DFT results

Crystal & Symmetry & System & Method & Average lattice thermal conductivity at 300 K from the Boltzmann transport equation with a machine-learned potential [W/mK] & BTE-calculated κ_latt in the direction of easiest heat flow at 300 K (ML interatomic potential) [W/mK] & LTC in the most thermally resistive direction at 300 K from the phonon Boltzmann equation with MLIP force constants [W/mK] & Lattice thermal conductivity anisotropy ratio κ_max/κ_min at 300 K (BTE, machine-learned potential) & Average isotopically pure lattice thermal conductivity at 300 K (BTE, machine-learning potential) [W/mK] & MLIP-BTE average phonon linewidth normalized by frequency at 300 K [%] \\
\hline
cesium zinc selenide Cs2Zn3Se4 & Ibam & temperature: 300 & Boltzmann equation in PET-MAD, on a structure that the potential relaxed and DFT didn't & 0.91 & 1.07 & 0.65 & 1.64 & 0.92 & 2.98 \\